DFT results

PdAuAgSn$_{2}$ (P3m1) by DFT (PBEsol) -> lowest optical-branch frequency at the BZ center (negative for an imaginary mode) 46.25 cm-1
cadmium diarsenide (I4$_{1}$22) by BLYP+D3(BJ)-ATM -> lowest optical-branch frequency at the BZ center (negative for an imaginary mode) 42.30 cm-1